Simulation summary

| Compound | Symmetry | Case | Theory | Remark | Result |
|---|---|---|---|---|---|
| amorphous Ga-Zn oxide (Ga:Zn = 5:1) | - | O atom (neighbours Ga at 1.81 Å (which has 4 O), Ga at 1.93 Å (5 O), Ga at 1.95 Å (5 O)), defect-free, quenched sample 2 | LAK ΔSCF on r2SCAN geometries | not checked against measurements; a learned potential made the glass | O 1s XPS binding energy shift vs. the mean over O atoms in the defect-free film -0.14 eV |
| H-terminated Si(110) (one H per surface Si atom) | - | band of the symmetric Hf-Cl stretch of Cl bonded to Hf (one mode per cell) at the reacting site after the step Si-H* + HfCl4 → Si-HfCl3* + HCl, 1.3 nm² cell | r2SCAN+rVV10 | the product may have lower forms | ω_harm 383 cm-1 |
| gas-phase reaction Si(OCH3)3(CH2CH2CH3) + Si(OH)3(Si(OH)3) → Si(OCH3)2(Si(OH)3)(CH2CH2CH3) + Si(OH)3(OCH3) | - | second reactant: a molecular model of an oxygen vacancy, which is an Si-Si bond; surface modeled: silica | ωB97X-D3(BJ) | - | Si-Si distance (new bond in the first product) 2.33 Å; Si-Si Mayer bond order (new bond in the first product) 0.90; Hirshfeld charge of the reaction-site Si atom in the first product 0.37 e; r(Si–O) for the bond formed in the second product 1.63 angstrom; Mayer bond order of the new Si-O bond in the second product 1.20; Si Hirshfeld charge (product 2) 0.56 e |
| PCl3 adsorbed on clean Ge(100)-(2×2), primitive cell, buckled dimers | - | coverage 0.78 per nm², intact | rev-vdW-DF2//r2SCAN+rVV10 | the same calculation in r2SCAN+rVV10 missed its lab check; at best metastable, as a reacted form is lower in r2SCAN+rVV10 | Ead (negative values indicate attraction to the surface) -0.72 eV |
| the gas-phase dissociation Ag(CNMe)⁺ → Ag⁺ + CNMe | - | CNMe: methyl isocyanide | ωB97M-V//ωB97X-D3(BJ) | not checked against measurements | D(0 K) 2.26 eV |
| monoclinic ZrO2 | P2_1/c, no. 14 | zirconium self-interstitial, charge -1, spin 1/2, about C1 symmetry, nucleus: Zr with 7 O at 2.14 to 2.31 Å and 1 Zr at 2.67 Å, with the most spin | hybrid DFT (HSE06) | hardly checked against measurements for such a metal; much of the isotropic part may be the PAW potential's error; the isotropic part is numerically unsure by about 3 MHz; the orbital term is left out, and may be large; the isotropic part lacks core polarization | ⁹¹Zr isotropic hyperfine coupling constant -8.77 MHz |
| Ir(111) surface with a 1/4 ML (2×2) oxygen overlayer in fcc hollow sites | - | surface Ir atom (bonded to 9 Ir, and to Cl of the adsorbate; 1.2 Å below the adsorbate-free surface's top heavy atom) beside intact adsorbed AlMe2Cl, coverage 0.98 per nm² | r2SCAN on r2SCAN+rVV10 geometries | at best metastable, as a reacted form is lower | initial-state Bader charge of Ir (no core hole) 0.09 e; Bader charge of Ir with the core hole (hole charge included) -0.08 e |
| polar orthorhombic (Pca21) ZrO2 with Y on 9.38% of the cation sites and V on 9.38% of the cation sites | - | stress-free, one quasi-random Zr26Y3V3O64 cell, single domain, axis 1 the long one and 3 along the polarization as counted from fluorite | hybrid DFT (HSE06) | not checked against measurements; the polar phase is strongly distorted; functionals disagree widely | piezoelectric stress constant e33 -1.18 C/m² |